DFT results

gas-phase dissociative ionization e⁻ + AlMe(OSiH3) → Al(OSiH3)⁺ + CH3 + 2 e⁻ by B2GP-PLYP-D3(BJ)//ωB97X-D3(BJ) (remark: not checked against measurements) → thermochemical threshold energy at 0 K 10.14 eV
the gas-phase ion-pair formation e⁻ + HfCl4(C2H4) → HfCl3(C2H4)⁺ + Cl⁻ + e⁻ by ωB97M-V//ωB97X-D3(BJ) (remark: not checked against measurements) → thermochemical threshold energy at 0 K 7.68 eV
gas-phase DI channel e⁻ + CFClBr2 → 2e⁻ + CClBr2⁺ + F by B2GP-PLYP-D3(BJ)//ωB97X-D3(BJ) (remark: this method's mean absolute error is over its lab check's limit) → thermochemical threshold energy at 0 K 12.16 eV
gas-phase ion-pair formation e⁻ + InMe2(SH) → InMe(SH)⁺ + CH3⁻ + e⁻ by r²SCAN-D4//ωB97X-D3(BJ) (remark: not checked against measurements) → thermochemical threshold energy at 0 K 9.14 eV
gas-phase ion-pair formation e⁻ + EtNH2 → CH3CHNH2⁺ + H⁻ + e⁻, parent molecule: ethylamine by PBE0-D3(BJ)//ωB97X-D3(BJ) (remark: not checked against measurements) → thermochemical threshold energy at 0 K 8.85 eV
gas-phase dissociative electron attachment e⁻ + SiMe2(SMe) → SiMe2⁻ + SMe by CCSD(T)//ωB97X-D3(BJ) (remark: not checked against measurements) → thermochemical threshold energy at 0 K 2.22 eV
O⁻ production by DEA to gas-phase NiOBr with NiBr as the neutral fragment by CCSD(T)//ωB97X-D3(BJ) (remark: not checked against measurements) → thermochemical threshold energy at 0 K 2.06 eV
gas-phase DI channel e⁻ + CFClBrI → 2e⁻ + CFClI⁺ + Br by r²SCAN-D4//ωB97X-D3(BJ) → thermochemical threshold energy at 0 K 10.26 eV
the gas-phase dissociative electron attachment e⁻ + InH2(hmds) → InH2 + hmds⁻, hmds: bis(trimethylsilyl)amido by r²SCAN-D4//ωB97X-D3(BJ) (remark: not checked against measurements) → thermochemical threshold energy at 0 K 0.80 eV
the gas-phase dissociative ionization e⁻ + BMe(OH) → BMe⁺ + OH + 2 e⁻ by CCSD(T)//ωB97X-D3(BJ) (remark: not checked against measurements) → thermochemical threshold energy at 0 K 13.92 eV
gas-phase ion-pair formation e⁻ + SiCl(NMe2) → Si(NMe2)⁺ + Cl⁻ + e⁻ by B2GP-PLYP-D3(BJ)//ωB97X-D3(BJ) (remark: not checked against measurements) → thermochemical threshold energy at 0 K 7.29 eV
gas-phase dissociative ionization e⁻ + MoCp(OH) → Mo(OH)⁺ + Cp + 2 e⁻ by B2GP-PLYP-D3(BJ)//ωB97X-D3(BJ) (remark: not checked against measurements) → thermochemical threshold energy at 0 K 11.82 eV